Relaxed structures from a DFT study of an O vacancy holding one H in amorphous Sn-Zn oxide (Sn:Zn = 1:1)

They can include metastable forms and reference structures, such as a clean host or a free molecule. Learned potentials proposed many of the starting structures, and made any amorphous part.

A periodic cell (HO92Sn31Zn31, charge +1), relaxed in r2SCAN:
155
Lattice="12.3916 0 0 0 12.3916 0 0 0 12.3916" pbc="T T T"
Sn 7.659 8.637 0.002
O 8.931 4.592 0.151
O 2.293 5.404 0.358
O 12.172 7.031 0.409
Zn 4.268 5.493 0.637
O 3.843 11.054 0.567
Sn 7.928 12.126 0.805
O 5.776 8.989 0.883
O 8.58 10.175 0.885
O 7.732 1.857 1.021
Sn 12.197 2.77 1.017
Zn 1.028 9.575 1.051
O 0.8 11.489 1.06
O 1.782 2.259 1.211
Zn 5.917 2.647 1.35
O 7.368 7.044 1.302
O 10.375 2.182 1.453
Zn 10.357 9.942 1.524
O 2.731 8.752 1.653
O 4.481 1.431 1.914
Sn 8.195 5.294 1.902
O 10.062 6.196 1.891
O 6.385 11.688 1.935
O 6.378 4.446 1.985
Zn 1.67 4.843 2.117
O 11.933 9.063 2.245
Sn 4.479 11.792 2.31
O 4.417 6.497 2.364
Zn 11.762 7.006 2.452
O 8.92 12.376 2.645
O 12.336 3.898 2.72
Sn 6.037 7.861 2.678
Sn 8.87 2.004 2.844
Zn 0.817 12.139 2.778
Sn 2.859 1.999 3.037
O 1.25 6.526 2.991
O 3.132 3.988 3.11
O 7.422 9.171 3.194
O 2.75 12.269 3.182
O 8.822 3.975 3.273
Sn 2.877 7.678 3.346
Zn 5.301 5.006 3.501
O 6.943 1.702 3.789
O 4.549 8.675 3.78
O 10.08 10.079 3.798
Zn 7.028 12.108 3.768
O 0.975 1.577 3.863
O 6.623 6.478 4.103
O 5.109 11.348 4.213
O 10.353 1.708 4.259
Sn 11.956 9.414 4.284
O 12.223 11.461 4.252
Sn 11.976 2.96 4.54
O 11.655 7.346 4.547
O 1.636 9.048 4.467
Zn 10.24 12.11 4.474
O 3.843 1.795 4.845
Sn 8.393 9.596 4.799
Zn 0.791 6.116 4.928
Zn 3.077 4.38 5.08
O 2.872 6.499 5.106
O 5.057 4.131 5.213
Zn 8.766 4.224 5.165
Zn 5.144 9.703 5.257
O 8.069 11.497 5.291
Zn 3.767 12.285 5.32
Sn 5.822 2.271 5.389
O 1.074 4.211 5.396
Zn 0.831 0.261 5.495
O 10.731 4.242 5.588
O 8.661 6.022 5.933
Zn 10.347 6.976 5.88
O 6.797 8.895 5.931
O 7.635 2.974 6.1
Sn 6.912 6.901 6.109
O 9.594 8.804 6.196
O 2.218 11.539 6.215
O 5.52 0.432 6.417
O 12.379 1.818 6.354
Sn 1.786 9.577 6.443
O 12.155 9.575 6.382
O 10.722 11.886 6.584
O 3.824 9.105 6.678
O 5.24 6.222 6.869
Zn 7.118 11.763 7.032
Sn 3.356 6.893 7.079
Zn 1.349 3.284 7.19
O 1.54 7.705 7.322
O 2.886 4.929 7.438
Zn 4.819 4.408 7.54
Sn 10.498 10.093 7.523
O 9.761 2.385 7.623
Sn 10.635 4.245 7.598
O 11.041 6.248 7.619
O 5.643 2.732 7.689
Sn 11.143 0.999 7.792
Zn 4.458 1.149 7.902
O 2.721 2.085 7.858
O 8.596 10.723 8.03
Sn 7.697 2.625 8.084
O 7.348 7.265 8.191
O 6.092 10.315 8.329
O 8.718 4.587 8.376
O 7.479 0.67 8.524
O 12.287 3.726 8.51
O 2.176 10.115 8.545
Zn 9.25 6.6 8.594
Zn 0.223 6.868 8.639
H 2.124 11.092 8.564
Sn 4.265 9.703 8.712
O 4.197 7.702 8.896
O 9.711 8.472 8.856
Sn 7.67 9.134 8.912
O 0.21 0.917 9.133
O 11.543 10.372 9.253
O 10.209 0.211 9.455
Zn 2.637 4.491 9.467
Sn 2.211 1.099 9.583
O 4.606 4.924 9.559
O 1.511 5.994 9.835
O 7.27 2.928 10.063
Sn 5.508 6.687 10.111
Sn 8.345 12.088 10.054
O 12.252 8 10.243
Zn 1.006 9.689 10.172
O 10.045 5.853 10.348
O 1.91 2.962 10.444
Zn 12.06 3.195 10.43
O 10.001 2.987 10.499
Sn 8.606 4.422 10.502
O 6.72 8.293 10.59
Sn 10.542 9.06 10.633
O 8.561 10.089 10.562
O 4.314 10.097 10.655
O 1.264 11.618 10.683
Zn 5.685 3.771 10.762
O 6.906 5.485 10.856
Sn 11.67 12.172 10.863
O 3.431 0.869 11.313
Zn 4.879 11.912 11.331
O 6.781 12.095 11.408
Sn 1.352 6.766 11.623
O 1.979 8.729 11.643
O 4.343 7.063 11.726
O 9.355 0.193 11.804
O 12.111 1.537 11.752
O 11.249 10.425 11.937
O 9.546 7.905 11.989
Zn 9.478 2.147 12.127
Zn 3.002 2.739 12.108
O 11.933 4.337 12.152
Sn 10.563 5.931 12.316
O 4.687 3.644 12.373
Sn 3.935 8.997 12.38
Zn 2.182 12.161 12.385

A periodic cell (HO92Sn31Zn31, charge +1), relaxed in HSE06:
155
Lattice="12.3916 0 0 0 12.3916 0 0 0 12.3916" pbc="T T T"
Sn 7.663 8.623 0.021
O 8.928 4.595 0.141
O 2.296 5.427 0.375
O 12.166 7.014 0.394
Zn 4.269 5.49 0.636
O 3.852 11.02 0.585
Sn 7.907 12.134 0.811
O 5.785 8.958 0.892
O 8.56 10.182 0.872
O 7.722 1.858 1.039
Sn 12.189 2.773 1.023
Zn 1.065 9.548 1.106
O 0.806 11.448 1.07
O 1.765 2.298 1.232
Zn 5.911 2.661 1.338
O 7.386 7.039 1.318
Zn 10.4 9.944 1.369
O 10.374 2.192 1.462
O 2.759 8.73 1.662
O 4.469 1.446 1.915
Sn 8.199 5.28 1.884
O 10.058 6.18 1.87
O 6.369 11.695 1.933
O 6.384 4.456 1.987
Zn 1.664 4.838 2.128
O 11.906 9.069 2.246
Sn 4.471 11.817 2.301
O 4.427 6.495 2.376
Zn 11.748 7.017 2.449
O 8.899 12.389 2.639
O 12.321 3.887 2.728
Sn 6.049 7.85 2.69
Sn 8.863 2.005 2.84
Zn 0.828 12.147 2.771
Sn 2.855 2.01 3.043
O 1.253 6.54 2.984
O 3.116 3.986 3.134
O 7.441 9.138 3.211
O 2.751 12.294 3.163
O 8.804 3.972 3.266
Sn 2.888 7.667 3.352
Zn 5.322 5.013 3.518
O 6.948 1.711 3.811
O 4.558 8.646 3.79
Zn 7.016 12.12 3.765
O 0.979 1.587 3.874
O 10.088 10.109 3.868
O 6.626 6.484 4.119
O 10.356 1.709 4.237
O 5.084 11.342 4.195
O 12.241 11.455 4.241
Sn 11.951 9.42 4.283
Sn 11.968 2.954 4.539
O 11.645 7.358 4.542
O 1.63 9.038 4.476
Zn 10.256 12.111 4.458
O 3.864 1.794 4.825
Sn 8.394 9.606 4.808
Zn 0.787 6.123 4.906
Zn 3.071 4.387 5.098
O 2.86 6.512 5.106
O 5.059 4.119 5.223
Zn 8.754 4.228 5.163
Zn 5.146 9.696 5.247
O 8.027 11.487 5.29
Zn 3.769 12.296 5.307
Sn 5.827 2.273 5.398
O 1.049 4.218 5.388
Zn 0.821 0.256 5.494
O 10.716 4.215 5.599
O 8.646 6.025 5.95
Zn 10.344 6.976 5.886
O 6.8 8.895 5.924
O 7.639 2.962 6.114
Sn 6.912 6.918 6.112
O 9.586 8.796 6.199
O 2.221 11.532 6.202
O 5.514 0.457 6.424
O 12.356 1.809 6.352
Sn 1.785 9.588 6.443
O 12.158 9.588 6.373
O 10.722 11.896 6.602
O 3.824 9.108 6.692
O 5.236 6.243 6.835
Zn 7.116 11.776 7.04
Sn 3.364 6.915 7.063
Zn 1.303 3.294 7.171
O 1.564 7.739 7.345
O 2.89 4.986 7.428
Zn 4.813 4.424 7.534
Sn 10.481 10.098 7.5
Sn 10.624 4.236 7.597
O 11.038 6.231 7.622
O 9.763 2.375 7.65
O 5.664 2.752 7.699
Sn 11.149 0.999 7.81
O 2.738 2.227 7.838
Zn 4.441 1.198 7.897
O 8.579 10.696 7.991
Sn 7.703 2.616 8.088
O 7.322 7.286 8.195
O 6.062 10.3 8.347
O 8.732 4.579 8.381
O 7.508 0.666 8.542
O 12.259 3.713 8.507
Zn 9.231 6.594 8.586
Zn 0.224 6.872 8.645
O 2.231 10.127 8.557
H 2.184 11.1 8.628
Sn 4.266 9.652 8.731
O 4.217 7.676 8.896
O 9.682 8.463 8.855
Sn 7.664 9.145 8.912
O 0.237 0.904 9.128
O 11.514 10.354 9.212
Zn 2.639 4.491 9.446
O 10.221 0.207 9.476
Sn 2.272 1.117 9.517
O 4.618 4.943 9.553
O 1.482 5.974 9.86
O 7.286 2.934 10.053
Sn 5.531 6.687 10.114
Sn 8.349 12.102 10.081
O 12.245 8.018 10.242
Zn 1.017 9.658 10.178
O 1.929 2.944 10.433
Zn 12.084 3.178 10.437
O 10.025 5.864 10.367
O 10.011 2.999 10.509
Sn 8.618 4.415 10.498
O 8.559 10.118 10.525
O 6.748 8.288 10.603
Sn 10.53 9.069 10.592
Zn 5.689 3.779 10.743
O 4.311 10.073 10.66
O 1.229 11.548 10.687
O 6.923 5.481 10.829
Sn 11.703 12.173 10.832
O 3.407 0.841 11.343
Zn 4.867 11.904 11.336
O 6.771 12.104 11.412
Sn 1.352 6.752 11.635
O 4.383 7.063 11.727
O 2.005 8.682 11.655
O 9.318 0.205 11.819
O 12.091 1.517 11.771
O 11.204 10.45 11.887
O 9.56 7.945 11.99
Zn 9.502 2.138 12.129
Zn 3.009 2.691 12.109
O 11.927 4.329 12.163
Sn 10.564 5.922 12.31
O 4.689 3.639 12.356
Sn 3.951 8.977 12.389
Zn 2.168 12.101 12.353

A periodic cell (HO92Sn31Zn31, charge +1), relaxed in r2SCAN:
155
Lattice="12.3916 0 0 0 12.3916 0 0 0 12.3916" pbc="T T T"
O 4.707 3.714 0.014
Sn 7.606 8.589 0.01
O 8.932 4.566 0.167
O 2.241 5.493 0.329
O 12.164 7.08 0.474
Zn 4.206 5.591 0.554
O 3.731 11.004 0.625
Zn 0.707 9.542 0.795
O 8.552 10.162 0.815
O 0.573 11.692 0.844
Sn 7.906 12.127 0.809
O 5.733 8.981 0.862
O 7.753 1.852 1.025
Sn 12.2 2.937 1.048
O 1.803 2.482 1.271
O 7.313 7 1.286
Zn 5.923 2.675 1.386
O 10.422 2.195 1.508
O 2.514 8.664 1.501
O 4.501 1.45 1.919
Sn 8.197 5.273 1.91
O 10.018 6.238 1.876
Zn 10.023 9.777 1.913
O 6.359 11.651 1.923
O 6.398 4.426 2.068
Zn 1.755 4.861 2.128
O 11.824 9.096 2.233
O 4.377 6.522 2.316
Sn 4.443 11.8 2.294
Zn 11.773 6.943 2.478
Sn 5.995 7.863 2.646
O 8.922 12.35 2.614
Zn 0.711 12.209 2.657
O 12.321 3.991 2.775
Sn 8.9 1.982 2.886
O 1.248 6.495 3.039
O 2.64 12.316 2.964
Sn 2.873 2.008 3.052
O 3.191 4 3.177
O 7.531 9.052 3.151
O 8.855 3.964 3.286
Sn 2.831 7.714 3.266
Zn 5.205 4.996 3.501
O 4.482 8.811 3.602
Zn 6.989 12.113 3.743
O 0.963 1.609 3.839
O 6.963 1.691 3.801
O 10.062 10.037 3.891
O 6.47 6.516 4.124
Sn 12.008 9.405 4.245
O 5.072 11.395 4.211
O 12.199 11.477 4.167
O 10.37 1.688 4.295
O 11.648 7.337 4.521
O 1.649 9.037 4.461
Zn 10.247 12.103 4.534
Sn 11.996 2.98 4.575
Sn 8.335 9.564 4.832
O 3.864 1.735 4.857
Zn 0.846 6.16 5.017
O 2.96 6.483 5.052
Zn 8.733 4.204 5.18
Zn 3.075 4.359 5.155
Zn 5.014 9.695 5.205
O 8.153 11.519 5.192
O 5.096 4.087 5.255
Zn 0.876 0.259 5.407
Sn 5.847 2.238 5.437
O 1.073 4.199 5.468
Zn 3.859 12.295 5.513
O 10.703 4.236 5.585
Zn 10.304 6.903 5.789
O 8.566 6.011 5.915
O 6.698 8.921 5.898
O 7.722 2.852 6.11
Sn 6.828 6.913 6.099
O 2.228 11.495 6.075
O 9.52 8.707 6.189
O 12.139 9.582 6.297
O 0.027 1.782 6.375
O 5.636 0.401 6.476
Sn 1.764 9.564 6.489
O 3.801 9.039 6.647
O 10.691 11.849 6.654
O 5.21 6.173 6.892
Zn 7.391 11.947 6.919
Sn 3.32 6.83 7.049
O 1.447 7.545 7.142
Zn 1.381 3.148 7.319
O 2.919 4.806 7.41
Sn 10.487 9.975 7.463
Sn 10.7 4.248 7.588
Zn 4.862 4.348 7.55
O 10.946 6.267 7.558
O 9.893 2.374 7.726
O 5.718 2.681 7.708
Sn 11.21 0.913 7.879
O 8.548 10.633 7.908
O 2.839 1.772 8.036
Sn 7.776 2.642 8.108
Zn 4.734 1.006 8.245
O 7.224 7.285 8.206
O 5.959 10.276 8.342
O 8.728 4.545 8.361
O 7.789 0.665 8.521
O 0.022 4.147 8.539
Zn 9.171 6.538 8.527
O 2.132 10.061 8.458
Zn 0.222 6.662 8.611
Sn 4.031 9.636 8.743
O 9.618 8.386 8.839
H 5.904 11.169 8.776
O 4.175 7.66 8.855
Sn 7.694 9.128 8.935
O 0.188 1.594 9.091
O 11.609 10.03 9.096
Zn 2.688 4.57 9.506
O 4.658 4.928 9.536
O 10.531 0.008 9.626
Sn 2.023 1.221 9.761
O 1.747 6.178 9.776
Zn 0.982 9.897 9.993
O 7.242 2.935 10.071
Sn 5.528 6.714 10.051
Sn 8.594 12.127 10.121
O 9.984 5.819 10.33
O 12.099 7.644 10.289
Zn 11.978 3.225 10.369
O 9.935 2.914 10.528
O 1.96 3.11 10.523
Sn 8.583 4.41 10.523
O 8.675 10.129 10.499
O 6.711 8.36 10.58
Sn 10.574 8.94 10.561
O 4.312 10.174 10.634
O 1.14 11.868 10.585
Zn 4.979 12.182 10.656
Zn 5.681 3.803 10.784
O 6.912 5.533 10.864
O 3.387 0.903 11.286
O 6.926 12.18 11.331
O 1.864 8.873 11.481
Sn 11.659 12.185 11.505
Sn 1.284 6.855 11.561
O 4.331 7.139 11.654
O 12.188 1.684 11.825
O 9.48 7.883 11.944
O 11.457 10.191 11.853
O 9.551 0.167 11.96
O 11.879 4.419 12.104
Zn 9.439 2.243 12.237
Zn 3.024 2.809 12.162
Sn 10.542 6.012 12.286
Sn 3.853 9.054 12.345
Zn 2.26 12.068 12.344

A periodic cell (HO92Sn31Zn31, charge +1), relaxed in HSE06:
155
Lattice="12.3916 0 0 0 12.3916 0 0 0 12.3916" pbc="T T T"
Sn 7.603 8.572 0.028
O 8.913 4.585 0.153
O 2.242 5.538 0.333
O 12.14 7.08 0.423
Zn 4.205 5.598 0.549
O 3.738 10.988 0.65
Zn 0.722 9.557 0.813
O 8.537 10.16 0.803
O 0.584 11.667 0.842
Sn 7.91 12.131 0.816
O 5.741 8.955 0.88
O 7.754 1.852 1.041
Sn 12.191 2.936 1.066
O 1.798 2.532 1.286
O 7.329 6.996 1.304
Zn 5.921 2.685 1.365
O 10.414 2.216 1.52
O 2.543 8.667 1.528
O 4.492 1.468 1.919
Sn 8.197 5.262 1.903
O 10.018 6.223 1.864
Zn 10.02 9.781 1.911
O 6.358 11.675 1.919
O 6.405 4.43 2.064
Zn 1.764 4.847 2.12
O 11.829 9.083 2.238
O 4.386 6.517 2.325
Sn 4.448 11.83 2.285
Zn 11.776 6.959 2.458
O 8.923 12.36 2.607
Sn 6.003 7.848 2.663
Zn 0.733 12.194 2.655
O 12.317 3.967 2.797
Sn 8.895 1.985 2.886
O 1.254 6.495 3.016
O 2.655 12.338 2.959
Sn 2.87 2.018 3.058
O 3.186 3.995 3.196
O 7.537 9.032 3.159
O 8.835 3.963 3.284
Sn 2.835 7.704 3.274
Zn 5.219 4.994 3.509
O 4.494 8.759 3.638
Zn 6.978 12.121 3.746
O 0.97 1.603 3.847
O 6.981 1.694 3.828
O 10.069 10.022 3.885
O 6.489 6.51 4.131
O 5.057 11.379 4.19
O 12.198 11.458 4.153
O 10.371 1.69 4.281
Sn 12.011 9.392 4.25
O 11.655 7.33 4.517
O 1.644 9.022 4.473
Zn 10.248 12.101 4.518
Sn 11.997 2.96 4.583
O 3.883 1.742 4.842
Sn 8.343 9.561 4.826
Zn 0.842 6.12 4.971
O 2.934 6.482 5.056
Zn 8.741 4.211 5.183
Zn 3.076 4.354 5.173
Zn 5.015 9.684 5.213
O 8.154 11.504 5.172
O 5.101 4.079 5.262
Zn 0.861 0.235 5.409
Sn 5.857 2.245 5.446
O 1.068 4.169 5.475
Zn 3.857 12.305 5.482
O 10.708 4.214 5.598
Zn 10.317 6.902 5.799
O 8.565 6.019 5.935
O 6.714 8.909 5.876
O 7.719 2.869 6.127
Sn 6.834 6.921 6.098
O 2.235 11.484 6.069
O 9.541 8.71 6.165
O 12.141 9.593 6.296
O 0.006 1.754 6.376
O 5.655 0.418 6.454
Sn 1.767 9.567 6.495
O 3.794 9.042 6.663
O 10.678 11.86 6.663
O 5.209 6.194 6.865
Zn 7.407 11.958 6.907
Sn 3.325 6.841 7.037
O 1.475 7.576 7.175
Zn 1.357 3.1 7.324
O 2.929 4.836 7.412
Sn 10.466 9.988 7.442
Sn 10.705 4.242 7.591
Zn 4.869 4.367 7.553
O 10.96 6.254 7.567
O 9.89 2.377 7.737
O 5.728 2.692 7.714
O 8.516 10.589 7.843
Sn 11.193 0.913 7.892
O 2.824 1.755 8.042
Sn 7.782 2.639 8.11
Zn 4.739 1.004 8.237
O 7.21 7.303 8.203
O 8.755 4.545 8.368
O 5.928 10.233 8.357
O 7.816 0.665 8.525
O 0.006 4.083 8.533
Zn 9.166 6.543 8.512
O 2.123 10.05 8.471
Zn 0.219 6.733 8.608
H 5.883 11.143 8.738
O 9.6 8.385 8.846
Sn 4.008 9.619 8.771
O 4.176 7.651 8.857
Sn 7.687 9.134 8.931
O 0.186 1.545 9.098
O 11.536 10.099 9.081
Zn 2.682 4.585 9.505
O 4.658 4.956 9.537
O 10.506 0.055 9.648
Sn 2.019 1.205 9.761
O 1.67 6.146 9.809
Sn 5.54 6.73 10.05
Zn 0.926 9.821 9.976
O 7.266 2.954 10.058
O 12.168 7.817 10.247
Sn 8.586 12.161 10.151
O 10.013 5.829 10.343
Zn 11.989 3.211 10.383
O 9.941 2.932 10.546
O 1.968 3.093 10.51
Sn 8.605 4.421 10.51
O 8.668 10.169 10.453
O 6.737 8.358 10.59
Sn 10.542 8.977 10.55
O 1.13 11.85 10.576
Zn 4.983 12.175 10.63
O 4.31 10.146 10.655
Zn 5.694 3.826 10.763
O 6.933 5.542 10.815
O 3.367 0.886 11.281
O 6.937 12.209 11.352
O 1.892 8.864 11.519
Sn 11.664 12.186 11.482
Sn 1.289 6.88 11.57
O 4.362 7.149 11.653
O 11.425 10.218 11.841
O 12.181 1.669 11.857
O 9.474 7.896 11.928
O 9.549 0.172 11.975
O 11.862 4.407 12.14
Zn 9.444 2.241 12.245
Zn 3.027 2.781 12.156
Sn 10.529 5.997 12.292
Zn 2.265 12.011 12.311
O 4.708 3.714 12.382
Sn 3.869 9.045 12.37

A periodic cell (HO92Sn31Zn31, charge +1), relaxed in r2SCAN:
155
Lattice="12.3916 0 0 0 12.3916 0 0 0 12.3916" pbc="T T T"
Sn 3.876 8.968 0.011
O 8.945 4.562 0.138
Zn 2.204 12.145 0.065
O 2.233 5.414 0.347
O 12.151 7.058 0.401
Zn 4.197 5.456 0.647
O 3.849 10.988 0.607
Sn 7.922 12.096 0.78
O 5.771 8.948 0.857
Zn 0.791 9.582 0.921
O 8.568 10.136 0.864
O 7.726 1.816 1.012
Sn 12.204 2.731 0.964
O 1.782 2.196 1.123
O 0.772 11.51 1.057
Zn 5.914 2.624 1.331
O 7.356 7 1.266
O 10.385 2.126 1.403
O 2.569 8.708 1.597
O 4.503 1.376 1.867
Sn 8.193 5.258 1.877
O 10.059 6.173 1.882
O 6.406 11.616 1.943
O 6.375 4.41 1.991
Zn 10.045 9.873 1.974
Zn 1.61 4.872 2.11
O 4.394 6.494 2.347
O 11.809 9.087 2.303
Sn 4.501 11.745 2.327
Zn 11.732 7.027 2.469
O 8.921 12.318 2.63
O 12.326 3.857 2.665
Sn 6.054 7.841 2.651
Sn 8.886 1.96 2.798
Zn 0.813 12.089 2.791
Sn 2.857 1.967 2.937
O 3.102 3.96 3.037
O 1.207 6.535 3.028
O 2.749 12.239 3.129
O 8.831 3.931 3.238
O 7.598 9 3.196
Sn 2.85 7.702 3.308
Zn 5.276 4.991 3.488
O 4.533 8.756 3.631
O 6.964 1.674 3.797
Zn 7.059 12.093 3.76
O 1.011 1.591 3.858
O 10.068 10.128 3.971
O 6.54 6.459 4.109
O 10.36 1.694 4.215
O 5.144 11.31 4.223
Sn 12 9.423 4.343
O 12.251 11.469 4.294
Sn 11.977 2.969 4.51
O 1.646 9.034 4.534
O 11.616 7.379 4.577
Zn 10.306 12.138 4.558
O 3.899 1.707 4.703
Sn 8.332 9.589 4.888
Zn 3.027 4.435 4.974
Zn 0.796 6.233 5.013
Zn 8.743 4.166 5.131
O 2.935 6.493 5.054
O 4.988 4.077 5.197
Zn 5.069 9.633 5.233
O 1.037 4.283 5.345
Zn 3.791 12.214 5.294
Sn 5.811 2.236 5.375
O 7.944 11.469 5.361
Zn 0.897 0.308 5.503
O 10.697 4.206 5.57
O 8.637 5.979 5.866
Zn 10.3 6.966 5.883
O 6.721 8.839 5.913
H 3.027 2.117 6.038
O 7.576 2.978 6.12
Sn 6.896 6.851 6.109
O 2.242 11.527 6.163
O 12.323 1.817 6.302
O 9.532 8.781 6.269
O 12.145 9.592 6.429
O 5.414 0.449 6.47
O 3.821 8.999 6.646
Sn 1.786 9.596 6.56
O 10.638 11.88 6.596
O 5.235 6.171 6.885
O 2.773 2.208 6.99
Sn 3.35 6.879 7.043
Zn 6.99 11.743 7.083
Zn 1.281 3.425 7.168
O 1.466 7.583 7.187
Zn 4.762 4.371 7.508
O 2.844 4.944 7.467
Sn 10.471 10.088 7.55
O 9.717 2.353 7.604
Sn 10.566 4.218 7.577
O 11.002 6.213 7.61
O 5.595 2.712 7.745
Sn 11.146 1.002 7.772
Zn 4.287 1.226 7.911
Sn 7.652 2.598 8.104
O 7.397 7.252 8.15
O 8.546 10.719 8.083
O 6.008 10.257 8.33
O 8.667 4.565 8.372
O 7.445 0.645 8.54
O 12.235 3.681 8.469
O 2.26 10.019 8.521
Zn 9.268 6.607 8.627
Zn 0.22 6.834 8.607
Sn 4.19 9.602 8.75
O 4.167 7.606 8.902
O 9.72 8.487 8.884
Sn 7.636 9.104 8.918
O 0.271 0.835 9.04
O 11.568 10.377 9.234
O 10.219 0.207 9.439
Zn 2.641 4.486 9.496
Sn 2.315 0.809 9.566
O 4.592 4.866 9.579
O 1.445 5.919 9.847
Zn 1.071 9.698 10.023
Sn 8.354 12.039 10.031
O 7.27 2.887 10.094
Sn 5.46 6.627 10.146
O 12.261 7.972 10.199
O 2.004 2.809 10.255
O 10.046 5.816 10.334
O 10.004 2.974 10.448
Zn 12.079 3.153 10.381
Sn 8.598 4.396 10.498
O 6.69 8.231 10.563
O 8.526 10.036 10.589
Sn 10.575 9.04 10.657
O 4.338 10.046 10.679
O 1.351 11.641 10.68
Zn 5.681 3.724 10.776
Sn 11.734 12.129 10.776
O 6.891 5.449 10.864
O 3.47 0.779 11.37
Zn 4.903 11.834 11.397
O 6.786 12.059 11.399
Sn 1.325 6.793 11.594
O 1.955 8.744 11.574
O 12.086 1.525 11.671
O 4.288 7.035 11.738
O 9.349 0.136 11.781
O 11.395 10.401 11.861
Zn 3.016 2.655 11.998
O 9.53 7.855 11.95
Zn 9.545 2.07 12.051
O 11.938 4.309 12.111
Sn 10.568 5.91 12.305
Sn 7.654 8.601 12.348
O 4.653 3.619 12.372

A periodic cell (HO92Sn31Zn31, charge +1), relaxed in HSE06:
155
Lattice="12.3916 0 0 0 12.3916 0 0 0 12.3916" pbc="T T T"
Sn 3.894 8.955 0.021
Zn 2.197 12.093 0.045
O 8.937 4.574 0.122
O 2.228 5.448 0.356
O 12.14 7.044 0.393
Zn 4.189 5.459 0.649
O 3.86 10.969 0.62
Sn 7.906 12.103 0.771
O 5.78 8.917 0.866
O 8.55 10.14 0.852
O 7.718 1.815 1.027
Sn 12.193 2.737 0.964
Zn 0.854 9.544 1.002
O 1.762 2.213 1.136
O 0.788 11.46 1.068
Zn 5.91 2.636 1.324
O 7.382 7.001 1.292
O 10.382 2.137 1.405
O 2.611 8.687 1.615
O 4.487 1.393 1.867
Sn 8.201 5.242 1.862
O 10.056 6.155 1.864
O 6.392 11.636 1.929
O 6.387 4.419 1.993
Zn 10.039 9.91 1.978
Zn 1.602 4.867 2.113
O 11.804 9.082 2.317
Sn 4.497 11.773 2.318
O 4.405 6.484 2.361
Zn 11.72 7.03 2.468
O 8.914 12.319 2.603
O 12.319 3.836 2.674
Sn 6.065 7.834 2.664
Sn 8.886 1.953 2.79
Zn 0.819 12.089 2.788
Sn 2.844 1.97 2.941
O 3.079 3.949 3.049
O 1.215 6.541 3.023
O 2.751 12.258 3.111
O 8.814 3.92 3.23
O 7.587 9.008 3.211
Sn 2.865 7.681 3.323
Zn 5.31 5.002 3.506
O 4.543 8.715 3.651
Zn 7.053 12.089 3.747
O 6.977 1.669 3.812
O 1.008 1.586 3.866
O 10.071 10.124 3.975
O 6.549 6.475 4.126
O 10.362 1.687 4.196
O 5.123 11.3 4.2
O 12.252 11.45 4.283
Sn 12.001 9.412 4.351
Sn 11.973 2.953 4.512
O 1.643 9.012 4.544
O 11.614 7.375 4.577
Zn 10.317 12.134 4.566
O 3.906 1.709 4.691
Sn 8.34 9.589 4.889
Zn 3.028 4.426 4.979
Zn 0.794 6.218 4.989
Zn 8.735 4.163 5.129
O 2.923 6.484 5.064
O 4.997 4.061 5.194
Zn 5.075 9.622 5.23
O 1.022 4.27 5.341
O 7.937 11.457 5.343
Zn 3.794 12.222 5.283
Sn 5.817 2.232 5.367
Zn 0.887 0.286 5.503
O 10.689 4.176 5.579
O 8.626 5.979 5.87
Zn 10.296 6.96 5.887
O 6.736 8.84 5.908
H 3.037 2.122 6.021
O 7.569 2.966 6.131
Sn 6.901 6.864 6.117
O 2.248 11.508 6.149
O 12.307 1.797 6.301
O 9.548 8.785 6.253
O 12.153 9.595 6.423
O 5.426 0.471 6.46
Sn 1.792 9.588 6.563
O 10.643 11.877 6.604
O 3.82 8.99 6.651
O 5.236 6.181 6.861
O 2.782 2.225 6.965
Sn 3.356 6.88 7.042
Zn 7.005 11.75 7.079
Zn 1.27 3.416 7.157
O 1.49 7.598 7.216
Zn 4.77 4.384 7.514
O 2.85 4.959 7.475
Sn 10.467 10.085 7.54
O 9.716 2.352 7.619
Sn 10.564 4.213 7.576
O 11 6.201 7.613
Sn 11.131 0.998 7.774
O 5.604 2.727 7.772
Zn 4.285 1.252 7.901
O 8.541 10.699 8.049
Sn 7.651 2.594 8.105
O 7.401 7.276 8.145
O 5.998 10.243 8.344
O 8.682 4.558 8.371
O 7.462 0.645 8.545
O 12.227 3.684 8.461
O 2.279 10.013 8.522
Zn 9.269 6.614 8.628
Zn 0.217 6.85 8.619
Sn 4.193 9.584 8.757
O 4.2 7.6 8.895
O 9.714 8.496 8.887
Sn 7.638 9.115 8.92
O 0.25 0.858 9.044
O 11.561 10.379 9.201
O 10.208 0.202 9.437
Zn 2.64 4.512 9.51
Sn 2.303 0.826 9.57
O 4.594 4.896 9.585
O 1.425 5.929 9.874
Zn 1.075 9.706 10.029
Sn 8.347 12.048 10.04
O 7.282 2.9 10.081
Sn 5.472 6.64 10.157
O 12.257 8.006 10.211
O 2.019 2.812 10.259
O 10.034 5.822 10.344
Zn 12.067 3.154 10.382
O 10.003 2.986 10.454
Sn 8.604 4.398 10.486
O 6.718 8.227 10.575
Sn 10.568 9.07 10.642
O 8.522 10.065 10.56
O 4.335 10.019 10.686
O 1.332 11.654 10.658
Sn 11.729 12.148 10.75
Zn 5.684 3.74 10.756
O 6.903 5.454 10.833
O 3.455 0.756 11.367
Zn 4.896 11.813 11.391
O 6.776 12.069 11.395
Sn 1.316 6.806 11.606
O 1.968 8.732 11.598
O 12.071 1.519 11.683
O 4.314 7.041 11.742
O 9.309 0.16 11.776
O 11.339 10.461 11.816
O 9.534 7.88 11.935
Zn 3.023 2.626 12.012
Zn 9.546 2.075 12.054
O 11.923 4.308 12.124
Sn 10.562 5.912 12.296
O 4.656 3.62 12.358
Sn 7.661 8.586 12.365
